DFT results

| compound | method | formation energy [eV per atom] | lab value |
|---|---|---|---|
| low quartz (SiO₂) | MACE-MPA-0 (machine-learned potential) | -3.0 | formation enthalpy -910.94 kJ/mol (alpha, 298 K) |